Simulation summary

crystal	system	functional	remark	nearest-neighbour distance from Ga [Å]
excess Ga atom in non-crystalline Zn2SiO4	charge state q = +1, lowest-energy site per supercell, averaged over supercells	r²SCAN	this method missed its lab check; a learned potential made the glass	1.84